DFT results

formula  case  method  remark  result
TiN(111), with a full layer of O in the places of the next N, and H on one O in three  Cl atom (bonded to B; accepting an H bond from O; one of 3 alike) of intact adsorbed BCl3, coverage 1.08 per nm²  r2SCAN+rVV10  an idealized termination  bond length Cl-B 1.88 Å; hydrogen-bond length from H to its acceptor (accepted from O) 1.98 Å; height above the adsorbate-free surface's top heavy atom 2.4 Å
gaseous boron trichloride (BCl3)  Cl atom (bonded to B; one of 3 alike), isolated gas-phase molecule  r2SCAN+rVV10  -  bond length Cl-B 1.74 Å